First-principles data

scheelite zirconium germanate, ion: O, by: vacancy, directions: 1 by a learned potential (on structures that it relaxed and DFT didn't) → Em(V_O) along the lowest-barrier path (MLIP) 1.38 eV
tetragonal Zr3Ge2O10 in #88, ion: O, by: vacancy, directions: 1 by a learned potential (on structures that it relaxed and DFT didn't) → Em(V_O) along the lowest-barrier path (MLIP) 1.02 eV